Computed values

Task: estimate the HSE06-D3(BJ)//r2SCAN+rVV10 with a CCSD(T) cluster correction result for the etch step (*N)2(*NH)SiCl + HF(g) + H2O(g) → (*N)2(*NH)SiF + HCl(g) + H2O(g) (HF replacing Cl, with H2O as the proton's relay) on NH2/NH-terminated β-Si3N4(0001) (6.0 NH2/nm², 6.0 NH/nm²) (1.50 nm² surface cell) (remark: not checked against measurements).
Answer: co-adsorption energy of the two reactant molecules (negative if bound) -1.00 eV, net energy change from isolated reactants to isolated products -0.50 eV, ΔE_rxn from isolated reactants to adsorbed products (before desorption) -1.17 eV and product desorption energy (total for both gas molecules) 0.67 eV

Q: What does HSE06 ΔSCF on r2SCAN geometries give for interstitial Mo in zinc-blende GaAs (space group F-43m) (charge 0, atom: As with 4 Ga at 2.44 to 2.51 Å and 1 Mo at 2.86 Å, 2.9 Å from the defect) (remark: such values missed their lab check; one k-point can split like atoms by about 0.3 eV)?
A: The As 3d XPS chemical shift relative to the defect-free host is -0.09 eV.

Q: What does r2SCAN+rVV10//rev-vdW-DF2 give for orthorhombic TaI5 (space group Pnma) (remark: not checked against measurements)?
A: The enthalpy of formation at 298 K from solid Ta and I2 gas at 1 bar (harmonic approximation) is -0.845 eV per atom.

Q: What does LAK on r2SCAN geometries give for an O atom (neighbours Ga at 1.84 Å (which has 4 O), Ga at 1.89 Å (3 O), Zn at 1.92 Å (5 O); 2.82 Å from the defect) at an O vacancy (charge +1; the missing O was bonded to 1 In and 3 Ga; nearest metals Ga at 2.0 Å, Ga at 2.3 Å, Ga at 2.4 Å, In at 2.5 Å and Ga at 3.7 Å) in InGaZnO4 with an amorphous structure (remark: a learned potential made the glass; it may ionize in a larger cell; this form is never the stable one in HSE06)?
A: The integrated s spin density within the atom's PAW sphere is 0.007 electrons and the p-orbital spin population in the atom's PAW sphere is 0.039 electrons.

Task: estimate the HSE06 ΔSCF on r2SCAN+rVV10 geometries result for a Hf atom (bonded to 4 F, and to 3 O of the surface) of intact adsorbed HfF4 on amorphous Al2O3 with 7.2 OH groups/nm² (coverage 0.90 × 10¹⁴ cm⁻²) (remark: not checked against measurements; one small patch, and a learned potential made the glass; the surface is metastable, as it has a lower form; a bond of the surface opens; less sure for a transition metal in a compound).
Answer: Hf 4f7/2 binding energy shift relative to Hf bonded to 4 F in gas-phase HfF4 -3.15 eV

Q: What does LAK give for CsCl-type RhIn (space group Pm-3m) (r2SCAN lattice parameters and atomic positions) (remark: the lattice has imaginary phonons at 295 K in one or more functionals)?
A: The average Fermi velocity is 7.38 ×10⁵ m/s.

Q: What does HSE give for the H-F pair (H_i–F_i) in monoclinic HfO2 (charge +1, spin 1/2, about C1 symmetry, nucleus: Hf with 7 O at 2.07 to 2.20 Å, 2.17 Å from the atom with the most spin) (remark: the isotropic part lacks core polarization)?
A: The isotropic component of the ¹⁷⁷Hf hyperfine tensor is -18.6 MHz and the ¹⁷⁷Hf anisotropic hyperfine parameter b (A∥ = a + 2b) is -0.77 MHz.

Q: What does r²SCAN give for an O atom (bonded to 2 In and 1 Zn at 1.99 to 2.16 Å) in amorphous In-Ga-Zn-O (In:Ga:Zn = 5:1:6) (no defects, quench #2) (remark: such values missed their lab check; a learned potential made the glass)?
A: The ¹⁷O quadrupole coupling constant (C_Q) is 4.49 MHz and the ηQ is 0.43.